Calculated properties

* tetragonal Ge₂La₂NbTi (P4̄m2, #115), (001)-plane biaxial strain: +1%: r2SCAN+D3(BJ)+SOC mean density of states in a window of roughly ±0.2 eV centred on EF 0.932 states/eV per atom, elastic strain energy 2.180 meV/atom, mean in-plane stress (negative in compression) 1.211 GPa
* Ti4ZnInP2 (P-6m2): r2SCAN meta-GGA enthalpy of formation -0.72 eV/atom
* hexagonal Ag₃Ti (P6₃/mmc, #194): DFT (PBEsol) mean density of states in a window of roughly ±0.4 eV centred on EF 0.997 states/eV per atom, spin polarization near EF 17.87 %, Hill shear modulus 37.06 GPa, VRH-averaged elastic modulus E 100.9 GPa, c11 162.5 GPa, c12 114.6 GPa
* tetragonal MgSe₄SiTl₂ (I4̄2m, #121): SCAN V/N 26.7 A^3/atom
* tetragonal Ag₂CuMg₃ (P4/mmm, #123): PET-MAD-S 1.6 (machine-learned potential) bulk modulus B 70 GPa
* rhombohedral CInSc₂ (R3m, #160): r2SCAN meta-GGA V/N 18.5 A^3/atom
* ScIrFeGa (F-43m): DFT (PBEsol) V/N 14.0 A^3/atom
* Mg2STe (I-42d), at 1 GPa: DFT (PBEsol) lowest optical phonon frequency at Γ (imaginary shown as negative) 60.39 1/cm, average κL at 300 K 5.733 W/(m·K), κph(300 K) perpendicular to the c axis 5.807 W/(m·K), c-axis phonon thermal conductivity κph at T = 300 K 5.585 W/(m·K), mean κ_lat of the monoisotopic crystal at T = 300 K 5.902 W/(m·K)
* In2AlP2As (P3m1), -1.5% biaxial strain in the (0001) plane: M06 theoretical minimum direct band gap 2.193 eV
* orthorhombic AlGaLaY (Amm2, #38): DFT (PBEsol) enthalpy of formation -0.49 eV/atom
* tetragonal AgAl₂Pd (P4/mmm, #123): PET-OMat-S (machine-learned potential) lowest optical phonon frequency at Γ (imaginary shown as negative) 76.42 1/cm
* orthorhombic SnTa₅ (Cmmm, #65): rVV10 enthalpy of formation 0.02 eV/atom
* tetragonal Au₂BaSr (P4/mmm, #123): HSE06 hybrid DFT bulk modulus B 35 GPa
* monoclinic AsSbTe₃ (Cm, #8): r2SCAN+D3(BJ) (remark: doubtful) hole conductivity effective mass (directional harmonic mean) 0.365 mₑ
* orthorhombic Mo₅Nb₃ (Amm2, #38): DFT (PBEsol) Debye characteristic temperature from elastic data 418.1 K
* Al2CO (P-4m2): r2SCAN+rVV10 (remark: doubtful: it includes the strain energy of another functional's geometry) relative energy vs. the R3̄m polymorph 26.63 meV/atom
* tetragonal Al₄As₂PSb (P4̄2m, #111): r2SCAN meta-GGA a-axis lattice constant 5.753 angstrom, c 5.748 angstrom, ρ 3.583 g cm⁻³, mean nearest-neighbor separation 2.455 angstrom
* MgSnS2 (P63mc): HSE06 hybrid DFT theoretical minimum direct band gap 2.437 eV
* SrMgZn2Ge2 (P-3m1), -1.6% biaxial strain in the (0001) plane: r2SCAN meta-GGA (remark: without LO-TO splitting) top zone-centre optical mode 244 1/cm
* monoclinic BeBrCl₂Cs (Cc, #9), uniaxial [100] strain of +1.2%: DFT (PBEsol) lowest optical phonon frequency at Γ (imaginary shown as negative) 35.02 1/cm, average electronic part of the relative permittivity 2.676, long-wavelength refractive index n∞ averaged over polarisation directions 1.636
* tetragonal BaCu₂GaS₄ (I4̄2m, #121): PET-OMAD-S (machine-learned potential) (remark: without LO-TO splitting) top zone-centre optical mode 363 1/cm
* YbOCl (R-3m): rVV10 (remark: doubtful: two programs disagree under rVV10) lowest optical phonon frequency at Γ (imaginary shown as negative) 70.82 1/cm
* BaLa2TiO6 (C2/m): B3PW91 theoretical minimum direct band gap 4.924 eV
* hexagonal FeNiP (P6̄2m, #189): vdW-DF-C09 net magnetization 0.42 Bohr magnetons per atom
* paramontroseite vanadium(IV) oxide, (010)-plane biaxial strain: +1.2%: HSE12s largest local spin magnetic moment μ_spin 0.887 μB, elastic strain energy 3.041 meV/atom, mean in-plane stress (negative in compression) 3.919 GPa
* Na2SrPbBr6 (R3): DSH theoretical minimum direct band gap 6.141 eV
* tetragonal Cu₆S₂Se (I4/mmm, #139): PBEsol+U V/N 14.6 A^3/atom
* tetragonal Fe₂PdPt (P4/mmm, #123): TPSS net magnetization 1.66 Bohr magnetons per atom
* tetragonal GaSiTi₄ (I422, #97): MACE-MPA-0 (machine-learned potential) lowest optical phonon frequency at Γ (imaginary shown as negative) 80.91 1/cm
* Ta3NbAs4 (C2): PET-OMAD-S (machine-learned potential) bulk modulus B 172 GPa
* monoclinic Al₂Ca₂Cd₃Ga₂Zn (C2, #5), +2.25% shear deformation between [001] and [010]: r2SCAN+D4 mean density of states in a window of roughly ±0.2 eV centred on EF 0.311 states/eV per atom, elastic strain energy 1.060 meV/atom, shear stress 0.743 GPa
* HfZrS3Te (P3m1): r2SCAN+D3(BJ) mean density of states in a window of roughly ±0.2 eV centred on EF 0.189 states/eV per atom